Simulation summary

Q: What does HSE give for SrCd2Sn2 [I4/mmm] (remark: doubtful: it includes the strain energy of another functional's geometry)?
A: The ΔHf is -0.34 eV/atom.